Calculated properties

compound & space group & theory & result \\
\hline
Sc$_8$Pd$_4$AgHgIn$_2$ & P2/m, monoclinic & DFT-PBEsol & mean interatomic distance between silver and its 8 nearest neighbouring atoms 2.872 Å; mean interatomic distance between mercury and its 8 nearest neighbouring atoms 2.910 Å \\
Ni$_4$Au$_2$CuAgPb$_8$ & C2/m, monoclinic & DFT (r2SCAN) & mean interatomic distance between silver and its 8 nearest neighbouring atoms 2.856 Å; mean interatomic distance between copper and its 8 nearest neighbouring atoms 2.774 Å \\